{"formula": "Al₂Mo₄WTa", "sg": "#166", "case": "neutral Al monovacancy, 32-atom cell", "xc": "PBEsol", "DOS within ~0.4 eV of EF [states/eV per atom]": 0.668}
{"formula": "TiRhCo2", "sg": "P4/mmm", "xc": "r2SCAN+rVV10", "DOS within ~0.4 eV of EF [states/eV per atom]": 1.101}
{"formula": "Ag3Te", "sg": "P63/mmc", "case": "(10-10) surface, 10.7 Å film", "xc": "r2SCAN", "ionization potential (IP) [eV]": 4.6}
{"formula": "AuK₂Br₄", "sg": "#123", "xc": "vdW-DF3-opt2", "DOS within ~0.4 eV of EF [states/eV per atom]": 0.303}
{"formula": "ZnTlCl₃", "sg": "#12", "case": "(001) face, 14.6 Å film", "xc": "vdW-DF3-opt1", "remark": "doubtful: the cell may not be fully relaxed", "conduction band minimum below the vacuum level [eV]": 3.2}
{"formula": "Ta2Ni2GeSi", "sg": "Pmc21", "xc": "MACE-MPA-0 (machine-learned potential)", "heat of formation [eV per atom]": -0.6}
{"formula": "magnesium orthosilicate (Mg₂SiO₄)", "sg": "#164", "case": "substitutional Fe on the Si site, 1 in 6", "xc": "HSE06", "remark": "doubtful: it includes the strain energy of another functional's geometry", "ΔE_sub [eV]": 6.4}
{"formula": "ordered Hf₀.₈₇₅Ti₀.₁₂₅C", "sg": "#166", "xc": "r2SCAN", "DOS within ~0.4 eV of EF [states/eV per atom]": 0.129}
{"formula": "PdIr₂Ti₃", "sg": "#123", "case": "neutral Pd antisite on the Ir site, 24-atom cell", "xc": "r2SCAN", "mean radial displacement of the defect's first coordination shell (positive outward) [angstrom]": 0.014, "maximum displacement of a host atom from its unrelaxed position [angstrom]": 0.141}
{"formula": "AlW₅Ta₆", "sg": "#12", "case": "neutral Ta monovacancy (next to 2 Al, 6 Ta and 6 W), 24-atom cell, from the pure elements", "xc": "HSE06", "remark": "doubtful: it includes the strain energy of another functional's geometry", "formation energy E_f [eV]": 4.6}
{"formula": "NbTa₂Si₂", "sg": "#127", "case": "substitutional W on the Nb site, 1 in 6", "xc": "SOGGA", "ΔE_sub [eV]": 0.8}
{"formula": "Cu₄PtLa", "sg": "#216", "case": "neutral Pt monovacancy, 24-atom cell", "xc": "HSE06", "DOS within ~0.4 eV of EF [states/eV per atom]": 0.390}
{"formula": "ZrTi₂CrN₄", "sg": "#123", "xc": "HSE06", "DOS within ~0.4 eV of EF [states/eV per atom]": 0.314, "electron spin polarization in an energy window around EF [%]": 7.92, "highest spin magnetic moment among all atomic sites [μ_B]": 2.897}
{"formula": "AlLa₂Si", "sg": "#38", "case": "(010) face, 11.2 Å film", "xc": "HSE06", "theoretical band-gap energy [eV]": 0.0}
{"formula": "M-type yttrium tantalate", "case": "substitutional Br on the O site (3-fold site), 1 in 16", "xc": "PBEsol", "total magnetization of the cell [μ_B]": 1}
{"formula": "ZnPt₅Rh₄", "sg": "#123", "case": "(110) face, 7.7 Å film", "xc": "r2SCAN", "E_surf [J/m2]": 2.2}
{"formula": "InAgPtSc", "sg": "#216", "case": "(110) face, 4.7 Å film", "xc": "PBEsol", "theoretical band-gap energy [eV]": 0.0}
{"formula": "RhLa₂", "case": "(112̄0) surface slab, about 8 Å thick, with Y for the outermost La", "xc": "HSE06", "theoretical band-gap energy [eV]": 0.0}
{"formula": "Ir₃TiLa₂Si₄", "sg": "#115", "case": "neutral Ir monovacancy (5-fold site), 30-atom cell", "xc": "SOGGA", "DOS within ~0.4 eV of EF [states/eV per atom]": 0.632}
{"formula": "RhNiF₆", "sg": "#149", "case": "(112̄0) face, 9.5 Å film", "xc": "HSE06", "highest spin magnetic moment among all atomic sites [μ_B]": 1.882}
{"formula": "ordered Cd₀.₂₅Hg₀.₇₅S", "sg": "#31", "case": "substitutional Zn on the Cd site, 1 in 4", "xc": "HSE06", "theoretical width of the largest electronic gap close to EF [eV]": 0.914, "theoretical E_LUMO − E_HOMO [eV]": 0.914}
{"formula": "Cu₂AgMg₃", "sg": "#123", "xc": "PBEsol", "remark": "without LO-TO splitting", "highest-frequency Γ mode without LO–TO splitting [cm-1]": 271}
{"formula": "Pb₂K₂Ge₂O₇", "sg": "#147", "case": "(101̄0) face, 15.0 Å film", "xc": "r2SCAN+rVV10", "ionization potential (IP) [eV]": 5.0}
{"formula": "Ti2Cu3Al3", "sg": "Pmmm", "case": "Hg substituting for Al (site 2 of 3), 1 in 12", "xc": "PET-OMat-S (machine-learned potential)", "ΔE_sub [eV]": 1.2}
{"formula": "GdCu5", "sg": "F-43m", "xc": "r2SCAN", "DOS within ~0.4 eV of EF [states/eV per atom]": 0.453, "electron spin polarization in an energy window around EF [%]": -7.48, "highest spin magnetic moment among all atomic sites [μ_B]": 6.851}
{"formula": "AuNaBr₂", "sg": "#166", "xc": "HSE06", "theoretical band-gap energy [eV]": 4.1}
{"formula": "TiHfCN", "sg": "P4/mmm", "case": "(110) surface, 8.8 Å film", "xc": "r2SCAN", "E_surf [J/m2]": 1.6}
{"formula": "Pt₂Co₃Rh", "sg": "#164", "xc": "r2SCAN", "DOS within ~0.2 eV of EF [states/eV per atom]": 1.028, "electron spin polarization in an energy window around EF [%]": -66.74, "highest spin magnetic moment among all atomic sites [μ_B]": 2.108}
{"formula": "Ag₃Au₂", "sg": "#166", "case": "(0001) face, 11.8 Å film", "xc": "SCAN+rVV10", "remark": "doubtful: it includes the strain energy of another functional's geometry", "E_surf [J/m2]": 1.3}
{"formula": "InAgNi₄", "sg": "#216", "case": "substitutional Au on the Ag site, 1 in 4", "xc": "r2SCAN+SOC", "remark": "not the ground state; doubtful", "ΔE_sub [eV]": -0.2}
{"formula": "CdTlSb", "sg": "#62", "case": "(010) face, 7.4 Å film", "xc": "PBEsol", "ionization potential (IP) [eV]": 4.1}
{"formula": "AuCsC₂", "sg": "#123", "case": "(110) face, 16.7 Å film", "xc": "PBEsol", "E_surf [J/m2]": 0.1}